Formula; Symmetry; System; Theory; Relative change in the (0001) interplanar spacing [%]
Zn4InGaO7; P63/mmc; +1.2% biaxial strain in the (0001) plane; r2SCAN meta-GGA; -1.044
Ti2SSeTe2; P3m1, no. 156; (0001)-plane biaxial strain: -1.2%; r2SCAN+rVV10; 0.639
CaZn3SeTe3; R3m, no. 160; (0001)-plane biaxial strain: -1.6%; r2SCAN meta-GGA; 1.062
InGa6P7; R3m, no. 160; (0001)-plane biaxial strain: -1%; HSE06 hybrid DFT; 0.459
B2PSb; R3m; +4.5% biaxial strain in the (0001) plane; r2SCAN meta-GGA; -0.967
In2Al4P3As3; P3m1; +1% biaxial strain in the (0001) plane; HSE06 hybrid DFT; -0.516
HfRuI6; P-31m, no. 162; (0001)-plane biaxial strain: -0.75%; HSE06+D3; 0.119
dinickel germanide; P63/mmc, no. 194; (0001)-plane biaxial strain: +2%; r2SCAN meta-GGA; -1.242
Ga2AlP2As; P3m1, no. 156; (0001)-plane biaxial strain: +3.6%; r2SCAN meta-GGA; -1.479
ZnSnF6; R-3; -3% biaxial strain in the (0001) plane; r2SCAN meta-GGA; 1.917
Pb4CdSTe4; R-3m, no. 166; (0001)-plane biaxial strain: +1.6%; HSE06 hybrid DFT; -1.679
Ge6SiC; P3m1, no. 156; (0001)-plane biaxial strain: +0.75%; r2SCAN meta-GGA; -0.231
delafossite LaCuO2; R-3m, no. 166; (0001)-plane biaxial strain: +2.4%; HSE06 hybrid DFT; -1.692
Zn2GaAl3O8; R-3m, no. 166; (0001)-plane biaxial strain: -1.2%; r2SCAN meta-GGA; 0.690
Nb3MoS8; R3m, no. 160; (0001)-plane biaxial strain: +1.5%; rVV10; -0.783
HgGeS; P3m1; -1.2% biaxial strain in the (0001) plane; r2SCAN+rVV10; 1.130